Calculated properties

According to transition-state theory on optB88-vdW//r²SCAN+rVV10, the reaction [C5H7O2]* + Ru(tmm)(CO)3 → [C5H7O2]Ru(tmm)(CO)2* + CO (Ru(tmm)(CO)3 = tricarbonyl(trimethylenemethane)ruthenium) at a full inhibitor layer of acetylacetone (enol) (bound by Hacac → C5H7O2* + ½ H2; 2.4 per nm²) on clean Pt(111) (at a gas pressure of 10 Pa, in a 1.67 nm² simulation cell) (remark: not checked against measurements; with estimated vibrations) has a log10(k_des/s⁻¹) of the gaseous product at 250 °C of 12.9.
According to transition-state theory on optB88-vdW//r²SCAN+rVV10, MoO2Cl2 adsorbed on a full inhibitor layer of pivalic acid (bound by tBuCOOH → C5H9O* + O* + ½ H2; 2.6 per nm²) on clean Mo(110) (at a gas pressure of 10 Pa, in a 1.54 nm² simulation cell) (remark: not checked against measurements; it binds more strongly between the inhibitors; with estimated vibrations) has a log10 of the equilibrium site occupancy (fraction of sites) by the intact molecule at 400 °C, neglecting reactions of -9.4.
At the transition-state theory with Eckart tunneling on PBE0-D3(BJ)//ωB97X-D3(BJ) level, the gas-phase reaction CoCp(CO)2 + Si(OH)(NH2)3 → Co(OSi(NH2)3)(CO)2 + CpH (second reactant: a molecular model of a silanol on nitride; surface modeled: silicon nitride) (remark: not checked against measurements; another of the model's groups binds in the highest saddle, which may lie too low; needs a change of spin, so may be far slower) shows a log10 of the high-pressure-limit rate constant (cm³ molecule⁻¹ s⁻¹) for the triplet pathway at 100 °C of -25.3, a log10 of the high-pressure-limit rate constant (cm³ molecule⁻¹ s⁻¹) for the triplet pathway at 200 °C of -23.1, a log10 of the high-pressure-limit rate constant (cm³ molecule⁻¹ s⁻¹) for the triplet pathway at 300 °C of -21.7 and a log10 of the high-pressure-limit rate constant (cm³ molecule⁻¹ s⁻¹) for the triplet pathway at 400 °C of -20.6.
According to HISS, vacant O site near the boundary between non-crystalline Al₂O₃ and non-crystalline In₃GaZn₂O₈ (5.1 Å into the amorphous Al2O3 from interface 2, total charge 0, reaction: the O vacancy + H2 → 2 H on its cations) (remark: one path at one site in one model; not checked against measurements) has an EIS relative to neutral site + H₂(g) of 0.74 eV, a transition-state energy relative to the isolated neutral site and gas-phase H₂ of 1.75 eV and an EFS relative to neutral site + H₂(g) of -0.10 eV.
At the HSE06 (partly with r²SCAN force constants) + T-matrix and Boltzmann transport level, C on Be's site in wurtzite BeO (P63mc) (charge +2, no free-carrier scattering, 1e20 defects/cm³, averaged over directions) (remark: the same calculation in r2SCAN missed its lab check on dopants that give free carriers) shows a phonon thermal conductivity at 300 K with the defect's mass mismatch but unchanged force constants of 371 W/(m K).
At the r2SCAN level, an O atom (bonded to 3 Ga; 2.67 Å from the defect) at an O vacancy (charge 0; the missing O was bonded to 3 Ga; nearest metals Ga at 1.3 Å, Ga at 1.8 Å, Ga at 1.9 Å, Ga at 3.2 Å and Ga at 3.4 Å) in amorphous Ga2O3 (remark: not checked against measurements; a learned potential made the glass; includes a lasting rearrangement of the glass; with the core hole its sign may differ) shows an initial-state O 1s binding energy relative to the average for oxygen in the defect-free film of -0.23 eV and an initial-state chemical shift of the O 1s XPS binding energy from the same atom's defect-free value of -0.07 eV.
According to harmonic transition-state theory on rev-vdW-DF2, the reaction Ti(N(CH3)2)3* → Ti(N(CH3)2)2* + N(CH3)2* on Si-terminated C49-TiSi2(021) (axes a < c < b) (remark: this method missed its lab check on barriers) has a log10 of the forward rate constant in s⁻¹ at 200 °C of 11.2, a log10 of the forward rate constant in s⁻¹ at 300 °C of 11.5, a log10 of the forward rate constant in s⁻¹ at 400 °C of 11.7 and a common logarithm of the rate constant of the back reaction in s⁻¹ per site, at 300 °C and unit coverages of 5.7.
According to LAK on r²SCAN geometries, an O atom (bonded to 3 In and 1 Zn at 2.10 to 2.29 Å) in amorphous InGaZnO4 of low density (5.53 g/cm³) (defect-free, quenched sample 5) (remark: such values missed their lab check; a learned potential made the glass) has a ¹⁷O quadrupolar coupling constant C_Q of 2.09 MHz.